Simulation summary

Calculations on a (010)-oriented monoclinic Mo₃Dy₂Si₄ surface (P2₁/c, monoclinic) (DyMo termination above Si) with r2SCAN yield a work function of 3.30 eV.

Calculations on a (101)-oriented tetragonal Pd₄La₂P₃ surface (I4̄m2, tetragonal) (a half layer of La termination above Pd) with r2SCAN yield a work function of 2.87 eV.

With r2SCAN, we obtain for a (100)-oriented orthorhombic InCa₂ surface (Pnma, orthorhombic) (Ca termination above In) a work function of 2.89 eV.

Calculations on a (101̄2)-oriented hexagonal AuYGe surface (P6₃mc, hexagonal) (a half layer of Au termination above Ge) with r2SCAN yield a work function of 4.26 eV.